Calculated properties

Crystal  Symmetry  System  Theory  Remark  Result
magnesium zirconium tantalum oxide MgZrTa2O8  C2/c  -  r2SCAN  without LO-TO splitting  highest phonon wavenumber at q = 0 (without LO–TO splitting) 848 cm-1
barium scandium telluride BaSc2Te4  Cmcm  (130) surface  the study of adsorption in HSE06+D4 (starting from r²SCAN's structures)  -  ΔE_ads(CO) at the HSE06-D4 level -0.76 eV
calcium manganese oxide CaMnO2  R-3m  (10-14) surface  r²SCAN+U  -  ionization energy 3.54 eV
RbLi2Bi3Te3S3(001) surface  C2/m  -  r²SCAN+rVV10  -  ionisation potential from a semi-local functional 2.13 eV; E_vac − E_CBM (semilocal DFT) 0.57 eV